Calculated properties

Compound	Space group	System	Functional	Remark	Result
reactant adduct in the vapor-phase ligand-exchange step Nb(CH3)3Cl2 + AlCl3 → Nb(CH3)2Cl3 + Al(CH3)Cl2	-	calculated as a singlet	ωB97X-D3(BJ)	-	Nb-C distance (bond that the reaction breaks) 2.12 Å; Nb-C Mayer bond order (bond that the reaction breaks) 1.18; Al-Cl distance (bond that the reaction breaks) 2.18 Å; Al-Cl Mayer bond order (bond that the reaction breaks) 0.85; Nb-Cl distance (bond that the reaction forms) 2.79 Å; Nb-Cl Mayer bond order (bond that the reaction forms) 0.41
TiB2	P6/mmm, #191	vacancy-mediated migration of nickel, substituting for Ti, as a complex with a vacant Ti site	RPBE on r2SCAN geometries	not checked against measurements; an upper bound; activation energies built on it missed their lab check	migration barrier (within the (001) plane) 4.55 eV; upper bound on the migration barrier (in all three dimensions) 8.22 eV; top of the highest hop in which the guest moves (above the lowest guest-vacancy pair) 1.38 eV
B substituting for Si at the tetragonal WSi2(110)/Ti-terminated TiN(111) coincidence interface	-	Si replaced by a solute atom 0.6 Å from the interface, coverage one solute per 0.71 nm², 4 and 9 surface cells matched, relative rotation 0.2°, TiN strained 1.2% and 0.4%	DFT (r2SCAN)	not checked against measurements; an idealized interface, with no sites tried inside the TiN	segregation energy from a substitutional site in bulk WSi2 (negative if bound) -0.32 eV
RuCl2(CO)3* on Al-terminated RuAl(100)	-	-	detailed balance with unit sticking on rev-vdW-DF2	this method missed its lab check on binding energies; some starts fell apart, so it may be short-lived	log10 of the desorption rate constant in s⁻¹ (200 °C) -28.8; log10 of the desorption rate constant in s⁻¹ (300 °C) -20.7; log10 of the desorption rate constant in s⁻¹ (400 °C) -15.0
Ti-terminated rock-salt TiN(111) / L12 Al3Sc(111) junction	-	listed bottom to top, 4:1 surface-cell match, strain ≤ 1.8%, close-packed rows parallel	PBEsol + Landauer transport	the same calculation in r2SCAN missed its lab check on sharp joins of pure metals; an idealized interface	specific resistance 3.88 fΩ m²; mean electron reflection probability (incident from the lower TiN) 85.3 %; mean electron reflection probability (incident from the upper Al3Sc) 65.1 %; Landauer conductance per area 0.1939 ×10¹⁵ S/m²
underdense amorphous InGaZnO4 of density 5.24 g/cm³	-	In atom (bonded to 6 O; 3.58 Å from the defect) at an O vacancy holding one H (charge -1; as H on metal; the missing O was bonded to 1 In, 1 Ga and 1 Zn; nearest metals Ga at 1.7 Å, Zn at 1.9 Å, Zn at 2.9 Å, In at 3.2 Å and In at 3.6 Å)	HSE06 on r2SCAN geometries	such values missed their lab check, which had only other elements; a learned potential made the glass; it may ionize in a larger cell; metals trap two of the electrons, and in HSE06 such forms are almost never as stable as charge +1; the sign means little, as η is near 1	quadrupole coupling C_Q of ¹¹⁵In -189 MHz
amorphous AlOF	-	reaction Al* + 3 F* + 2 SiI4(g) → Al vacancy + AlFI2(g) + 2 SiFI3(g) at a top Al atom (originally bonded to 4 F and 2 O), in a rebuilt form of the surface, 1.39 nm² cell	r2SCAN+rVV10	this method missed its lab check on which materials etch; one site of one small amorphous model	overall reaction energy per atom removed 5.08 eV
reaction TiI* + H* → Ti* + HI* on Si-terminated TiSi(210) (axes b < c < a)	-	-	r2SCAN+rVV10//rev-vdW-DF2	the same calculation in rev-vdW-DF2 missed its lab check; probably too high; no saddle, and the path may rise further	energy of the proposed path's top above the separately adsorbed reactants 2.50 eV
reaction Mo((CH3)3CN)2(N(CH3)2)2(g) + 24 N2O(g) → Mo(s) + 12 CO2(g) + 15 H2(g) + 26 N2(g)	-	-	rev-vdW-DF2	this method missed its lab check, putting depositions too far uphill	electronic reaction energy -48.20 eV; reaction free energy with each gas at 1 bar (200 °C) -70.31 eV; reaction free energy with each gas at 1 bar (300 °C) -74.07 eV; reaction free energy with each gas at 1 bar (400 °C) -77.90 eV
Ca-doped anatase TiO2 with 2 Ca substituting for Ti and 2 oxygen vacancies per 8 formula units	-	lowest-energy arrangement identified, zero stress, space group P-1	r2SCAN+rVV10	not checked against measurements; the anatase cell is probably only metastable; the anatase cell is partly reconstructed	shortest lattice constant 3.615 Å; middle lattice constant 3.978 Å; longest lattice constant 10.607 Å; volume per formula unit 38.07 Å³; largest displacement from an ideal site 1.30 Å
gaseous GeClBr	-	name: bromochlorogermylene	B2GP-PLYP-D3(BJ)//ωB97X-D3(BJ)	not checked against measurements	adiabatic ionization energy 9.81 eV; vertical electron affinity 1.24 eV; adiabatic electron affinity 1.51 eV; anion vertical detachment energy 1.69 eV
gas-phase dissociative ionization e⁻ + InCl3(NMe3) → InCl3 + NMe3⁺ + 2 e⁻	-	-	B2GP-PLYP-D3(BJ)//ωB97X-D3(BJ)	not checked against measurements	thermochemical threshold energy at 0 K 9.38 eV
cyclo[C(CC)CHCHC(CH)CHCH] surface species on ruthenium (0001)	-	-	rev-vdW-DF2	-	shortest bond from adsorbate C to surface Ru 1.99 Å; longest C-C bond length within the adsorbate 1.48 Å
gas-phase reaction Zr(NH2)(NMe2)3 → Zr(NMe2)3 + NH2	-	-	PBE0-D3(BJ)	not checked against measurements	bond dissociation enthalpy at 298 K 403.0 kJ/mol; reaction entropy at 298 K and 1 bar 139 J/(mol K)
Heusler CuAuZn2	Fm-3m	r2SCAN structure	LAK + Boltzmann transport with a constant mean free path	the same calculation in r2SCAN missed its lab check; the lattice has imaginary phonons at 295 K in one or more functionals	ordinary weak-field Hall coefficient at 295 K (negative if electron-like) 0.512 ×10⁻¹⁰ m³/C
W adatom on Mo(2 ML)/W(110), pseudomorphic	-	-	RPBE	the same calculation in r2SCAN+rVV10 missed its lab check on metal adatoms; the added element's arrangement is assumed	adsorption energy from the free atom (negative if bound) -6.059 eV